{"formula": "manganese metasilicate (MnSiO₃)", "sg": "R-3, #148", "case": "+1.6% (0001) biaxial strain, out-of-plane dimension fixed", "xc": "OFR2", "net moment [μB per atom]": 0.0}
{"formula": "copper metavanadate (CuV₂O₆)", "sg": "P-1, #2", "xc": "TPSSh", "net moment [μB per atom]": 0.1}
{"formula": "Cd1 Cr1 F6 In1", "sg": "P312, #149", "xc": "LAK", "net moment [μB per atom]": 0.3}
{"formula": "FeRh4Ge3", "sg": "P4/mmm", "xc": "r²SCAN", "net moment [μB per atom]": 0.5}
{"formula": "Co4GaAlSn2", "sg": "Pmmm", "xc": "BLYP", "net moment [μB per atom]": 0.3}
{"formula": "Mn1 Si1 Y1", "sg": "P4/nmm, #129", "case": "using the LaMnSi cell parameters", "xc": "rSCAN", "net moment [μB per atom]": 0.7}
{"formula": "titanium aluminide (TiAl)", "sg": "Fd-3m, #227", "xc": "r2SCAN+SOC", "net moment [μB per atom]": 0.7}
{"formula": "Hg2 Mn5 S6 Se1", "sg": "Imm2, #44", "xc": "r²SCAN", "remark": "not the ground state", "net moment [μB per atom]": 1.8}